{"compound": "SrNiGe₂As", "space_group": "I4mm", "method": "r2SCAN meta-GGA", "formation energy from the elements [eV per atom]": -0.54}
{"compound": "ZrBC", "space_group": "Cmcm", "method": "r2SCAN meta-GGA", "formation energy from the elements [eV per atom]": -0.72}
{"compound": "Nb₂In₂Pb₁₃S₃", "space_group": "P6̄m2", "method": "r2SCAN meta-GGA", "formation energy from the elements [eV per atom]": -0.30}
{"compound": "Li₂CaGe", "space_group": "Pmmn", "method": "HSE06 hybrid DFT", "formation energy from the elements [eV per atom]": -0.49}